Within r2SCAN+U, rock-salt EuS (#225) is found to have a mean spins with what they induce (Eu) of 6.99 μB.